Computed values

| compound | symmetry | functional | result |
|---|---|---|---|
| Ba8Ta14WTcO48 | C2 | DFT-r2SCAN | G 39 GPa; modulus of elasticity 102 GPa |
| WAl2C3 | Cmc2_1, no. 36 | DFT-r2SCAN | ρ 6.10 g/cm3; formation energy with respect to competing phases 251 meV/atom; cohesive energy (E_coh) 6.27 eV per atom |
| CsAlW2O8 | P-3m1, no. 164 | DFT-r2SCAN | net spin moment 0.00 μ_B/atom |
| Ag2AlF5 | Immm, no. 71 | r²SCAN+rVV10 | ρ 5.54 g/cm3; formation energy with respect to competing phases -5 meV/atom; cohesive energy (E_coh) 4.38 eV per atom |
| Ir2AgP2Cl | P4mm | DFT-r2SCAN | elongation of the Wulff polyhedron 1; area fraction of the dominant facet family in the Wulff shape 94 %; area fraction of {001} facets in the Wulff shape 94 % |
| PdZn15Ge8Si8As32 | P-4, no. 81 | r²SCANh | net spin moment 0.00 μ_B/atom |
| W33C46 | P321, no. 150 | DFT-r2SCAN | ρ 14.31 g/cm3; formation energy with respect to competing phases 187 meV/atom; cohesive energy (E_coh) 7.72 eV per atom; total DOS at the Fermi energy 0.16 per eV per atom |
| Zn4NiS5 | I-4, no. 82 | DFT-HSE06 | calculated band-gap energy 2.15 eV |